Formula	Space group	System	Method	Remark	Substitution energy E_sub [eV]
hcp Cd	-	Ga on a lattice site, substituted fraction x = 1/36	r2SCAN	doubtful: it includes the strain energy of another functional's geometry	0.41
SiS2	-	Ga substituting for Si in a sheet, 1 in 8	PET-OMat-S (machine-learned potential)	-	0.87
hexagonal S4 Ta1 W1	P-6m2, no. 187	Al dopant on a W site, substituted fraction x = 1/4	rev-vdW-DF2	-	2.58
trigonal Hf1 Se6 Sn1 Zr1	P3m1, no. 156	Bi dopant on a Se site (site 6 of 6), substituted fraction x = 1/24	PBE+D3(BJ)	-	2.56
Ge3Si	R3m	Al substituting for Si, 1 in 7	vdW-DF-cx	doubtful: it includes the strain energy of another functional's geometry	0.26
monoclinic C2 N3 Nb5	Cm, no. 8	Ti dopant on a Nb site (site 3 of 5), substituted fraction x = 1/15	PBE	-	0.00
CsCl-type RhAl	-	Ga dopant on a Rh site, substituted fraction x = 1/16	MACE-MPA-0 (machine-learned potential)	-	2.91
SnSi9	R3m	As substituting for Sn, 1 in 4	r2SCAN	-	-0.23